According to DFT-PBE, Au1 Hf1 Pd4 Zn2 [R-3m] has a N(E) within ~0.2 eV of EF of 0.506 states/eV per atom.
According to PW91, N1 Ta1 [P-6m2] (lattice fixed to that of WN) has a N(E) within ~0.2 eV of EF of 0.032 states/eV per atom.
According to DFT-r2SCAN, IrPd3Si4 [P4mm] has a N(E) within ~0.2 eV of EF of 0.183 states/eV per atom.
At the SCAN level, Hf1 O6 Ru1 Sr2 [I4/m] shows a N(E) within ~0.2 eV of EF of 0.270 states/eV per atom, a spin polarization around the Fermi energy of -100 % and a largest atomic spin magnetic moment of 1.445 Bohr magnetons.
At the DFT-PBE level, Nb1 P4 Ta3 [Pm] (+1.2% uniaxial strain parallel to [100]) shows a N(E) within ~0.2 eV of EF of 0.421 states/eV per atom, an elastic strain energy of 0.930 meV atom⁻¹ and a uniaxial stress (+ tensile, − compressive) of 1.301 GPa.
According to DFT-PBEsol, As2 Cr1 Fe1 [Pmc21] (remark: doubtful) has a N(E) within ~0.2 eV of EF of 0.576 states/eV per atom and a spin polarization around the Fermi energy of -37.67 %.
According to DFT (LDA), In1 Pb5 Y2 [I4/mmm] has a N(E) within ~0.2 eV of EF of 0.578 states/eV per atom.
According to r2SCAN+rVV10, Co1 W5 [Cmmm] (5 GPa) has a N(E) within ~0.2 eV of EF of 0.594 states/eV per atom, a spin polarization around the Fermi energy of 7.57 % and a largest atomic spin magnetic moment of 1.792 Bohr magnetons.
At the DFT-PBEsol level, Hf1 Pt1 Si2 [Pmmm] (lattice fixed to that of TiPtSi2) shows a N(E) within ~0.2 eV of EF of 0.436 states/eV per atom and a Fermi velocity averaged over the Fermi surface of 5.918 10⁵ m/s.
According to DFT-PBEsol, C4 Hf3 Zr1 [R-3m] has a N(E) within ~0.2 eV of EF of 0.145 states/eV per atom.
According to DFT-r2SCAN, Te4 Ti1 Zr1 [P-3m1] has a N(E) within ~0.2 eV of EF of 0.345 states/eV per atom.
According to DFT (LDA), Al1 Zr1 [P4/mmm] (+0.8% uniaxial strain parallel to [001]) has a N(E) within ~0.2 eV of EF of 0.750 states/eV per atom, a Fermi velocity averaged over the Fermi surface of 4.952 10⁵ m/s, an elastic strain energy of 0.442 meV atom⁻¹ and a uniaxial stress (+ tensile, − compressive) of 0.897 GPa.
At the PBE+SOC level, L10 PdZn [P4/mmm] (-1.6% uniaxial strain parallel to [001]) shows a N(E) within ~0.2 eV of EF of 0.216 states/eV per atom and a Fermi velocity averaged over the Fermi surface of 11.09 10⁵ m/s.
According to DFT-PBEsol, TiRh [Pm-3m] (on the lattice of FeRh) has a N(E) within ~0.2 eV of EF of 1.278 states/eV per atom and a Fermi velocity averaged over the Fermi surface of 3.751 10⁵ m/s.
According to rev-vdW-DF2, Pt2Se3Te [P3m1] has a N(E) within ~0.2 eV of EF of 0.553 states/eV per atom.
At the PW91 level, N4 Ti3 Zr1 [Cmmm] shows a N(E) within ~0.2 eV of EF of 0.429 states/eV per atom.